reaction Rh(cod)(Cp)* → Rh(Cp)* + cod* on Rh(111) precovered with 7.6 CO per nm², 1.57 nm² cell, cod: 1,5-cyclooctadiene by RPBE//rev-vdW-DF2 (remark: the barrier may be too high, as the path starts above the reactants' lowest state; DFT didn't follow the whole path; the clean surface's value is doubtful) -> difference in gas-referenced transition-state energy between the covered and clean surfaces (covered − clean) 1.05 eV
reaction CH3OH* → CH3* + OH* on Ru(0001) precovered with 1.3 dmbd per nm², 1.59 nm² cell, dmbd: 2,3-dimethylbutadiene by RPBE//rev-vdW-DF2 (remark: only an estimate, as no saddle converged; the clean surface's cell may differ in width) -> difference in gas-referenced transition-state energy between the covered and clean surfaces (covered − clean) -0.20 eV
the reaction N2H4* → NH2NH* + H* on Ir(111) precovered with 2.5 Me-amd per nm², 1.61 nm² cell, Me-amd: N,N'-dimethylacetamidinate by r²SCAN+rVV10//rev-vdW-DF2 (remark: the same calculation in rev-vdW-DF2 missed its lab check on clean surfaces' barriers; the clean surface's cell may differ in width) -> difference in gas-referenced transition-state energy between the covered and clean surfaces (covered − clean) 0.51 eV